Q: What does DFT (r2SCAN) give for the lanthanum scandium oxide LaSc₅O₉ (Cm, monoclinic) (-2.4% strain applied along the [010] axis)?
A: The volume is 11.9 Å³/atom.